DFT results

At the r2SCAN+rVV10 level, C$_{18}$H$_{16}$IS$_{8}$ in P$\bar{1}$, #2 shows an average atomic basin volume of carbon from Bader analysis of 9.9 Å^3, an average atomic basin volume of hydrogen from Bader analysis of 6.5 Å^3, an average atomic basin volume of sulfur from Bader analysis of 23.4 Å^3 and an average atomic basin volume of iodine from Bader analysis of 54.4 Å^3. At the r²SCAN level, C$_{2}$Ga$_{2}$Ta$_{3}$V in P3m1, #156 shows an average atomic basin volume of tantalum from Bader analysis of 13.6 Å^3, an average atomic basin volume of vanadium from Bader analysis of 9.7 Å^3, an average atomic basin volume of gallium from Bader analysis of 18.3 Å^3 and an average atomic basin volume of carbon from Bader analysis of 10.9 Å^3. According to r2SCAN+rVV10, C6H8N2O6 in C2/c has an average atomic basin volume of carbon from Bader analysis of 7.2 Å^3, an average atomic basin volume of hydrogen from Bader analysis of 2.3 Å^3, an average atomic basin volume of oxygen from Bader analysis of 16.5 Å^3 and an average atomic basin volume of nitrogen from Bader analysis of 13.8 Å^3. At the r2SCAN+U level, CCuNa$_{2}$O$_{7}$S in P2$_{1}$/m, #11 shows an average atomic basin volume of sodium from Bader analysis of 8.8 Å^3, an average atomic basin volume of copper from Bader analysis of 9.9 Å^3, an average atomic basin volume of carbon from Bader analysis of 3.4 Å^3, an average atomic basin volume of sulfur from Bader analysis of 3.5 Å^3 and an average atomic basin volume of oxygen from Bader analysis of 16.2 Å^3. At the r²SCAN level, MgZn3Sb3 in R-3 shows an average atomic basin volume of magnesium from Bader analysis of 7.5 Å^3, an average atomic basin volume of zinc from Bader analysis of 16.8 Å^3 and an average atomic basin volume of antimony from Bader analysis of 37.6 Å^3. According to r²SCAN, Co$_{14}$CrNi in P4/mmm, #123 has an average atomic basin volume of chromium from Bader analysis of 10.0 Å^3, an average atomic basin volume of cobalt from Bader analysis of 11.0 Å^3 and an average atomic basin volume of nickel from Bader analysis of 11.1 Å^3. At the r2SCAN+rVV10 level, AgSbSn$_{2}$ in R$\bar{3}$m, #166 shows an average atomic basin volume of silver from Bader analysis of 22.6 Å^3, an average atomic basin volume of tin from Bader analysis of 24.9 Å^3 and an average atomic basin volume of antimony from Bader analysis of 30.5 Å^3. According to r2SCAN+U, MnNpO$_{6}$Rb in P312, #149 has an average atomic basin volume of rubidium from Bader analysis of 27.1 Å^3, an average atomic basin volume of manganese from Bader analysis of 6.8 Å^3, an average atomic basin volume of neptunium from Bader analysis of 13.6 Å^3 and an average atomic basin volume of oxygen from Bader analysis of 15.6 Å^3.